DFT results

formula, space group, system, theory, ⁶⁹Ga nuclear quadrupole coupling eQV_zz/h [MHz], electric field gradient asymmetry parameter, atomic spin population (Voronoi partitioning) [electrons], PAW-sphere s spin population of the atom [electrons], PAW-sphere p spin population of the atom [electrons], N_d↑ − N_d↓ in the atom's PAW sphere [electrons]
wurtzite GaN, P63mc, "Ga on N's site, charge 0, spin 1, about C3v symmetry, nucleus: Ga with 4 N at 1.93 to 1.96 Å, 4.98 Å from the atom with the most spin, mean of 6 alike", HSE06, -5.78, 0.46, 0.009, 0.003, 0.005, 0.002